Computed values

a-Mg0.7Al0.3O1.15/4H-SiC interface by r2SCAN with hybrid band edges (remark: a learned potential made the glass) => valence band step from Mg0.7Al0.3O1.15 to 4H-SiC 2.79 eV